Computed values

[DFT-LDA] Sc3AgAl2 (space group P4/mmm): theoretical E_gap = 0.0 eV
[r²SCAN] Ba2Ca2P2O (space group I4/mmm, tetragonal), constrained to the Ba2Ca2As2O lattice: average nearest-neighbor distance = 2.727 Å, average distance from the P site to its 9 nearest neighbors = 3.314 Å